Simulation summary

When the H-transfer step from adsorbed CH3C(CH2)(O)C(CH)CH2 to the Ru(10-11) surface, CH3C(CH2)(O)C(CH)CH2* → CH3C(CH)(O)C(CH)CH2* + H* is calculated with rev-vdW-DF2, the carbon-hydrogen distance in the activated complex (bond being broken) is 1.72 Å, the transition-state imaginary-mode wavenumber with immobile slab atoms, sign dropped is 884 1/cm, the total net Bader charge of the adsorbed species in the TS geometry is -1.26 e and the change in forward activation energy on including zero-point energy is -0.14 eV.
When the reaction CH3CH2C(O)CCCHCHCH* → CH3CH2C(O)CCCHCHC* + H* on Mo(321) is calculated with rev-vdW-DF2, the carbon-hydrogen distance in the activated complex (bond being broken) is 1.46 Å, the transition-state imaginary-mode wavenumber with immobile slab atoms, sign dropped is 790 1/cm, the total net Bader charge of the adsorbed species in the TS geometry is -2.86 e and the change in forward activation energy on including zero-point energy is -0.10 eV.
When the H-transfer step from adsorbed CH3CCH to the Ir(111) surface, CH3CCH* → CH3CC* + H* is calculated with rev-vdW-DF2, the carbon-hydrogen distance in the activated complex (bond being broken) is 1.43 Å, the transition-state imaginary-mode wavenumber with immobile slab atoms, sign dropped is 794 1/cm, the total net Bader charge of the adsorbed species in the TS geometry is -0.22 e and the change in forward activation energy on including zero-point energy is -0.16 eV.
When Rh(211): cyclo[C(CHCH)CCHCHCH]* → cyclo[C(CCH)CCHCHCH]* + H* is calculated with rev-vdW-DF2, the carbon-hydrogen distance in the activated complex (bond being broken) is 1.56 Å, the transition-state imaginary-mode wavenumber with immobile slab atoms, sign dropped is 802 1/cm, the total net Bader charge of the adsorbed species in the TS geometry is -0.68 e and the change in forward activation energy on including zero-point energy is -0.14 eV.
When the reaction CH3C(CH2)CH3* → CH3C(CH2)CH2* + H* on Cu(111) is calculated with rev-vdW-DF2, the carbon-hydrogen distance in the activated complex (bond being broken) is 1.78 Å, the transition-state imaginary-mode wavenumber with immobile slab atoms, sign dropped is 764 1/cm, the total net Bader charge of the adsorbed species in the TS geometry is -0.25 e and the change in forward activation energy on including zero-point energy is -0.21 eV.
When the reaction W(N(CH3)2)2* → W(CH3NCH2)(N(CH3)2)* + H* on W(110) is calculated with rev-vdW-DF2, the carbon-hydrogen distance in the activated complex (bond being broken) is 1.53 Å, the transition-state imaginary-mode wavenumber with immobile slab atoms, sign dropped is 1058 1/cm, the total net Bader charge of the adsorbed species in the TS geometry is -0.86 e and the change in forward activation energy on including zero-point energy is -0.17 eV.
When the reaction Ru(Cp)* → Ru(cyclo[CCHCHCHCH])* + H* on Ru/Si-terminated CsCl-type RuSi(110) is calculated with rev-vdW-DF2, the carbon-hydrogen distance in the activated complex (bond being broken) is 1.74 Å, the transition-state imaginary-mode wavenumber with immobile slab atoms, sign dropped is 639 1/cm, the total net Bader charge of the adsorbed species in the TS geometry is -0.26 e and the change in forward activation energy on including zero-point energy is -0.16 eV.
When CH3CH2CH2(a) → CH3CHCH2(a) + H(a) on CoAl(110)-Al/Co is calculated with rev-vdW-DF2, the carbon-hydrogen distance in the activated complex (bond being broken) is 1.44 Å, the transition-state imaginary-mode wavenumber with immobile slab atoms, sign dropped is 672 1/cm, the total net Bader charge of the adsorbed species in the TS geometry is -0.57 e and the change in forward activation energy on including zero-point energy is -0.11 eV.
We ran rev-vdW-DF2 on CH3* -> CH2* + H* on RhSi(011) with the MnP structure, Si-terminated, in the b < a < c setting and found that its carbon-hydrogen distance in the activated complex (bond being broken) is 1.68 Å, its transition-state imaginary-mode wavenumber with immobile slab atoms, sign dropped is 794 1/cm, its total net Bader charge of the adsorbed species in the TS geometry is -0.72 e and its change in forward activation energy on including zero-point energy is -0.13 eV.